Task: estimate the HSE06+D3(BJ) result for monoclinic V2MoTe6 in C2/m (-0.75% uniaxial deformation along [010]).
Answer: calculated band gap 0.00 eV

Task: estimate the DFT (r2SCAN) result for monoclinic Ga2Al2N3Sb in Cm.
Answer: mean distance from the Sb site to its 4 nearest neighbours 2.744 Å

Task: estimate the DFT (PBEsol) result for ZnAlAsSe in R3m.
Answer: elastic constant C13 37.60 GPa, elastic constant C33 129.4 GPa, elastic constant C44 30.04 GPa, Poisson's ratio (Hill average) 0.284, longitudinal speed of sound in a polycrystal 5.007 km/s and transverse speed of sound in a polycrystal 2.750 km/s

Task: estimate the PET-OMAD-S (machine-learned potential) result for InAlGa3PAs4 in Cm.
Answer: volume 23.2 Å³ per atom